- reaction Mo(acac)* → Mo(CH3C(O)CC(CH3)O)* + H* on Mo(110), acac: acetylacetonate: r²SCAN+rVV10//rev-vdW-DF2 (remark: this method puts whole depositions too far uphill) reaction energy relative to isolated adsorbed species, without coadsorbate interactions -0.40 eV
- Ru(CH₂CHCHCH₂)(CO)₃* → Ru(CO)₃* + CH₂CHCHCH₂* on Ru(0001): r²SCAN+rVV10//rev-vdW-DF2 (remark: this method puts whole depositions too far uphill) reaction energy relative to isolated adsorbed species, without coadsorbate interactions -0.14 eV
- amorphous SiO₂ surface bearing 4.1 OH groups per nm², reaction [C2H3O2]* + Hf(OtBu)4 → OtBu* + [C2H3O2]Hf(OtBu)3 (Hf(OtBu)4 = tetrakis(tert-butoxo)hafnium) at a full inhibitor layer of acetic acid (bound by AcOH + OH* → C2H3O2* + H2O; 3.4 per nm²), supercell area of 1.45 nm²: HSE06-D3(BJ)//r²SCAN+rVV10 (remark: not checked against measurements; one patch of a glass that a learned potential made; the slab has a lower form) final-state energy with products adsorbed, relative to reactants at infinite separation -1.06 eV, overall reaction energy, separated reactants to separated products -0.12 eV
- CNC(CH₃)NC* → CH₃CNC* + CN* on Rh(111): r²SCAN+rVV10//rev-vdW-DF2 (remark: not checked against measurements; the slab's lower magnetic state isn't used) reaction energy relative to isolated adsorbed species, without coadsorbate interactions 1.16 eV